* Y$_{2}$Co$_{12}$P$_{7}$ (space group #174), La$_\text{Y}$ (15-fold site), substitution level 1/4: PBEsol+DMFT largest lasting moment of a d shell in the paramagnet 0.461 μB, largest instantaneous moment of a d shell 1.477 μB
* TiFeIrGa (space group #216), (110) surface plane, thickness t = 4.2 Å: PBEsol+DMFT largest lasting moment of a d shell in the paramagnet 1.455 μB, largest instantaneous moment of a d shell 2.196 μB, mass enhancement of the quasiparticles 2.587
* MnFeAl$_{4}$ (space group #123), (101) surface plane, thickness t = 11.3 Å: PBEsol+DMFT largest lasting moment of a d shell in the paramagnet 2.859 μB, largest instantaneous moment of a d shell 3.167 μB
* Hf$_{2}$MoTi$_{2}$S$_{5}$Se$_{5}$ (space group #8): PBEsol+DMFT largest lasting moment of a d shell in the paramagnet 1.266 μB, largest instantaneous moment of a d shell 2.116 μB
* ScRuCo2C (space group P4/mmm): PBEsol+DMFT largest lasting moment of a d shell in the paramagnet 0.355 μB, largest instantaneous moment of a d shell 1.486 μB, mass enhancement of the quasiparticles 1.716
* CoSeBr (space group Pmmn), sheet, 1 layer: PBEsol+DMFT largest lasting moment of a d shell in the paramagnet 0.164 μB, largest instantaneous moment of a d shell 1.358 μB, mass enhancement of the quasiparticles 1.543
* CoBiAsO5 (space group P-1), neutral Li interstitial, 32-atom cell: PBEsol+DMFT largest lasting moment of a d shell in the paramagnet 2.895 μB, largest instantaneous moment of a d shell 2.917 μB
* GaS (space group #166), Ru$_\text{S}$, substitution level 1/14: PBEsol+DMFT largest lasting moment of a d shell in the paramagnet 1.941 μB, largest instantaneous moment of a d shell 2.199 μB
* Ru5Ir2Ni3 (space group P3m1): PBEsol+DMFT largest lasting moment of a d shell in the paramagnet 0.346 μB, largest instantaneous moment of a d shell 1.581 μB
* TiNi$_{4}$Al$_{5}$ (space group #123): PBEsol+DMFT largest lasting moment of a d shell in the paramagnet 0.276 μB, largest instantaneous moment of a d shell 1.662 μB, mass enhancement of the quasiparticles 1.220
* CrFe$_{2}$AlB$_{4}$ (space group #47), Ge$_\text{Al}$, substitution level 1/4: PBEsol+DMFT largest lasting moment of a d shell in the paramagnet 0.807 μB, largest instantaneous moment of a d shell 1.937 μB
* Cs$_{2}$LiCrBr$_{6}$ (space group #164): PBEsol+DMFT largest lasting moment of a d shell in the paramagnet 3.161 μB, largest instantaneous moment of a d shell 3.331 μB
* Co7Pt (space group Immm): PBEsol+DMFT largest lasting moment of a d shell in the paramagnet 1.119 μB, largest instantaneous moment of a d shell 1.740 μB, mass enhancement of the quasiparticles 2.663
* Ba2TiMoO6 (space group Fm-3m): PBEsol+DMFT largest lasting moment of a d shell in the paramagnet 1.351 μB, largest instantaneous moment of a d shell 1.996 μB
* CaGa4O7 (space group C2/c), Mo substituting for Ca, 1 in 4: PBEsol+DMFT largest lasting moment of a d shell in the paramagnet 3.803 μB, largest instantaneous moment of a d shell 3.867 μB
* Ni3C (space group R-3c), Cl substituting for C, 12.5% Cl: PBEsol+DMFT largest lasting moment of a d shell in the paramagnet 0.080 μB, largest instantaneous moment of a d shell 1.054 μB
* Ir$_{2}$CoAl (space group #156): PBEsol+DMFT largest lasting moment of a d shell in the paramagnet 0.392 μB, largest instantaneous moment of a d shell 1.475 μB, mass enhancement of the quasiparticles 1.354
* Sc$_{3}$MnS$_{6}$ (space group #146), Pb$_\text{Sc}$ (site 1 of 3), substitution level 1/9: PBEsol+DMFT largest lasting moment of a d shell in the paramagnet 4.361 μB, largest instantaneous moment of a d shell 4.421 μB
* PdNiIn4 (space group Fmmm), neutral Ni interstitial, 24-atom cell: PBEsol+DMFT largest lasting moment of a d shell in the paramagnet 0.047 μB, largest instantaneous moment of a d shell 0.954 μB
* Ta2CrB6 (space group P6/mmm): PBEsol+DMFT largest lasting moment of a d shell in the paramagnet 1.273 μB, largest instantaneous moment of a d shell 2.230 μB
* SrRhCoAs$_{2}$ (space group #119), (100) surface plane, thickness t = 3.9 Å: PBEsol+DMFT largest lasting moment of a d shell in the paramagnet 0.701 μB, largest instantaneous moment of a d shell 1.501 μB, mass enhancement of the quasiparticles 1.654
* Ni$_{6}$In$_{2}$Sn$_{3}$Sb (space group #25): PBEsol+DMFT largest lasting moment of a d shell in the paramagnet 0.058 μB, largest instantaneous moment of a d shell 0.965 μB, mass enhancement of the quasiparticles 1.218
* Hf3Ti2N5 (space group I4/mmm): PBEsol+DMFT largest lasting moment of a d shell in the paramagnet 0.168 μB, largest instantaneous moment of a d shell 1.465 μB, mass enhancement of the quasiparticles 1.185
* FeB (space group #63): PBEsol+DMFT largest lasting moment of a d shell in the paramagnet 0.795 μB, largest instantaneous moment of a d shell 1.837 μB, mass enhancement of the quasiparticles 2.295